Computed values

| compound | symmetry | case | theory | remark | result |
|---|---|---|---|---|---|
| transition state of the gas-phase protolysis Al(CH3CH(CH3)O)(CH3)I + HI → Al(CH3CH(CH3)O)I2 + CH4 | - | S = 0 pathway | ωB97X-D3(BJ) | - | r_Al–C (breaking bond) 2.01 Å; MBO of the breaking Al–C bond 0.90; r_H–I (breaking bond) 1.77 Å; MBO of the breaking H–I bond 0.63; distance between the Al and I atoms of the bond being made 2.78 Å; Mayer's bond order for the nascent aluminum-iodine bond 0.49 |
| bare monoclinic HfO2(001) | - | surface Hf atom (bonded to 6 O; 0.9 Å below the adsorbate-free surface's top heavy atom) beside reacted Cl2 (split into Cl (on Hf) and Cl (on O)), coverage 0.95 per nm² | PBEsol ΔSCF on r2SCAN+rVV10 geometries | its lab check passed, but had no case like this; the surface is metastable, as it has a lower form; its calibration, in a metal, may not carry over; other products may be lower; less sure for a transition metal in a compound | Hf 4f7/2 binding energy (referenced to the vacuum level of the adsorbate-free surface, calibrated to one measured line) 21.68 eV |
| amorphous InGaZnO4 with a surface OH density of 6.9 nm⁻² | - | band of the wag of SiH2 bonded to N and O (mixed with the scissor of SiH2 bonded to N and O; one mode per cell) at the reacting site before the step O-SiH2(NEt2)* + H2O → O-SiH2(OH)* + HNEt2 (earlier: SiH2(NEt2)2 binds at O-H and loses NEt2 as HNEt2), 1.2 nm² surface cell | r2SCAN+rVV10 | one small patch, and a learned potential made the glass | relative contribution of the named vibration to the band 48 % |
| GaP | - | Mg substitutional on Ga paired with a P-site vacancy, charge -3, spin 1/2, about Cs symmetry, nucleus: Ga with 4 P at 2.35 to 2.38 Å, 4.17 Å from the atom with the most spin, mean of 2 alike | r2SCAN on HSE06 geometries | - | spin density integrated over the atom's Voronoi cell 0.026 electrons |
| β-Si3N4(0001) with 6.0 NH2 and 6.0 NH per nm² | - | band of the symmetric N-H stretch of weakly hydrogen-bonded NH2 bonded to Si (2 modes per cell) at the reacting site after the step N-H* + HfBr4 → N-HfBr3* + HBr, 1.5 nm² cell | rev-vdW-DF2 | not checked against measurements; the product may have lower forms | absolute IR intensity A per cell (E-field perpendicular to the surface) 28 km/mol |
| freestanding anatase-phase (I41/amd) TiO2 nanosheet with (101) faces and 6 cation layers | - | 2×1, no adsorbates, 2 Ga_Ti + 1 V_O / 39 Å², dopants mid-film | PBEsol on r2SCAN+rVV10 geometries | not checked against measurements | solution energy (taking up β-Ga2O3 and giving off rutile TiO2) 0.890 eV per Ga; magnitude of the doping-induced change in the vacuum-level step 0.06 eV |
| the reaction CH3OH* → CH2OH* + H* on Ir(111) precovered with 1.9 acac per nm² | - | 1.61 nm² cell, acac: acetylacetonate | harmonic transition-state theory on optB88-vdW//rev-vdW-DF2 | the same calculation in rev-vdW-DF2 missed its lab check on clean surfaces' barriers; any barrier to entering the layer is left out | base-10 logarithm of the reaction probability per incident gas molecule at 300 °C, if not blocked by the layer -2.3 |
| tetragonal PbTiO3 | P4mm | Be on Pb's site, with the pure elements as reservoirs | rev-vdW-DF2 with HSE06 band edges | not checked against measurements | defect formation energy E^f for a mid-gap Fermi level -1.44 eV; lowest-formation-energy charge state at midgap 0.00 e |
| α-cristobalite SiO2(101) slab terminated with Cl at an areal density of 4.9 nm⁻² | - | etch step (*O)SiCl3 + HF(g) → *OH + SiCl3F(g) (HF breaking the last Si-O back bond; once the site has reacted with 2 HCl), cell area 1.63 nm² | transition-state theory on RPBE//r2SCAN+rVV10 | r2SCAN+rVV10 missed its lab check on barriers | log10(r/s⁻¹) for barrier crossing per vacant site from the gas at 1 Torr and 25 °C -16.7; log10(r/s⁻¹) for barrier crossing per vacant site from the gas at 1 Torr and 250 °C -8.6; log10(r/s⁻¹) for barrier crossing per vacant site from the gas at 1 Torr and 600 °C -4.2 |
| Rh | Fm-3m | free-standing 3.08 nm thick (111) film, 14 atomic layers, with 8 O atoms/nm² adsorbed in an ordered layer on the top face, 300 K, current along [1-21] | r²SCAN | not checked against measurements | ballistic conductance per unit width at E − EF = -0.2 eV 65.1 G₀/nm; ballistic conductance per unit width at E − EF = -0.1 eV 64.6 G₀/nm; ballistic conductance per unit width at E − EF = +0.1 eV 61.6 G₀/nm; ballistic conductance per unit width at E − EF = +0.2 eV 62.2 G₀/nm |
| gaseous FeI2(CO) | - | name: carbonyldiiodoiron | G0W0@ωB97X-D3(BJ)//ωB97X-D3(BJ) | not checked against measurements | binding energy of occupied level 19, counted from the highest, with levels of like energy grouped 21.0 eV; binding energy of occupied level 20, counted from the highest, with levels of like energy grouped 21.0 eV; binding energy of occupied level 21, counted from the highest, with levels of like energy grouped 37.4 eV |
| the reaction Si3H8* → SiH3SiH2SiH2* + H* on Co/Si-terminated CoSi(100) precovered with 4.3 PF3 per nm² | - | 1.17 nm² cell | harmonic transition-state theory on r2SCAN+rVV10//rev-vdW-DF2 | the same calculation in rev-vdW-DF2 missed its lab check on clean surfaces' barriers; an adsorbed state may be short-lived; the slab's lower magnetic state isn't used | common logarithm of the rate constant of the back reaction in s⁻¹ per site, at 300 °C and unit coverages 12.2 |
| Si(100)-(2×1)-H (one per dimer atom) with 6.8 F per nm² in place of H | - | one impact of a neutral 25 eV Ar atom, normal incidence, aim point 0.1 Å from the highest-lying Si, line–atom distances 0.59 Å (F, 1.5 Å above top) and 0.10 Å (Si, at top), 0 K slab, depth = distance below the highest host atom, negative when above | r2SCAN molecular dynamics | one trajectory, not a mean | substrate kinetic energy Ek at 42.3 fs 15.50 eV; substrate kinetic energy Ek at 61.7 fs 15.53 eV; substrate kinetic energy Ek at 101.8 fs 11.12 eV; substrate kinetic energy Ek at 141.9 fs 5.83 eV; substrate kinetic energy Ek at 210.9 fs 6.67 eV; substrate kinetic energy Ek at 243.9 fs 7.05 eV |
| zircon-type ZrSiO4 | - | W substitutional on Si | DD-RSH-CAM | spin-orbit coupling matters here, and is left out; less sure for a partly filled d or f shell; the carriers may be the host's own; a charge may not be stable | transition level (1−/4−) above Ev 7.14 eV; transition level (1−/4−) below Ec 0.86 eV |
| the reaction H2* + F* → HF* + H* on Si-terminated ZrSi2(021) (axes c < a < b) | - | - | r2SCAN+rVV10//rev-vdW-DF2 | not checked against measurements | reaction energy with each species adsorbed separately 0.63 eV |
| TiN(001)–amorphous Ta2O5–TiN(001) junction with O added at an areal density of 5.2 nm⁻² | - | Ti atom (bonded to 5 N at 1.99 to 2.16 Å; 2.2 Å from the defect's centre; in the electrode's outer plane) at C on O's site (in the electrode's outer plane) in a stack | LAK ΔSCF on r2SCAN geometries | atoms' shifts narrowly missed their lab check; one small model of the interface; includes a wider rearrangement of the stack; atoms move off their sites | Ti 2p3/2 CEBE (zero at EF, scale calibrated to one measured line) 455.48 eV; Ti 2p core-level shift relative to the mean binding energy inside the defect-free electrode 0.56 eV |